First-principles data

DFT (r2SCAN) gives GaPO3S (P1) an electron effective mass at 20° from the normal to the ab plane of 0.46 m₀, an electron effective mass along a of 0.49 m₀ and an electron effective mass m_e* at 19° to [01−1] of 0.63 m₀.

r2SCAN+rVV10 gives Cl18Cs2Nb6Pb (R-3, no. 148) a conduction-band effective mass parallel to the ab plane of 18 m₀ and a conduction-band effective mass along c of 26 m₀.

DFT (r2SCAN) predicts that Cu2F5Li (Cmcm, no. 63) has an electron effective mass along a of 4.1 m₀ and a conduction-band effective mass along c of 7.1 m₀.

r2SCAN+U gives RbCeCr2O8 (C2/m) a conduction-band effective mass along b of 0.91 m₀, an electron effective mass along a of 2.2 m₀ and an out-of-plane (⊥ ab) electron effective mass m* of 18 m₀.

r2SCAN+U predicts that Ac3Be2CrO8 (P-3m1, no. 164) has a conduction-band effective mass parallel to the ab plane of 9.9 m₀ and a conduction-band effective mass along c of 8.4 m₀.

DFT (r2SCAN) predicts that Mg2NbPt3Sb3 (Cc, no. 9) has a conduction-band effective mass at 7° from the a axis of 0.44 m₀, a conduction-band effective mass along b of 0.80 m₀ and an electron effective mass at 7° from the normal to the ab plane of 0.93 m₀.

r2SCAN+rVV10 predicts that PdC10N2H10Cl4 (C2/m, no. 12) has an electron effective mass along a direction 9° from [001] of 1.9 m₀, a conduction-band effective mass along b of 5.0 m₀ and an electron effective mass at 9° from the normal to the bc plane of 6.3 m₀.

r2SCAN+rVV10 predicts that C11H8BrN3O (P-1) has a conduction-band effective mass along b of 2.3 m₀ and a conduction-band effective mass at 2° from the a axis of 24 m₀.

r2SCAN+rVV10 gives Zn3AsAt3 (Pm) a conduction-band effective mass at 10° from the a axis of 0.13 m₀ and a m_e* perpendicular to that axis of 0.11 m₀.

DFT (r2SCAN) predicts that Ac6O12Tc (R-3, no. 148) has a conduction-band effective mass parallel to the ab plane of 21 m₀ and a conduction-band effective mass along c of 10 m₀.

r2SCAN+rVV10 predicts that C24H22ClNO3 (P1, no. 1) has an electron effective mass m_e* at 14° to [011] of 15 m₀ and an electron effective mass at 19° from the normal to the bc plane of 40 m₀.

r2SCAN+rVV10 predicts that Br6CsNaSn (P312, no. 149) has a conduction-band effective mass parallel to the ab plane of 1.6 m₀ and a conduction-band effective mass along c of 1.1 m₀.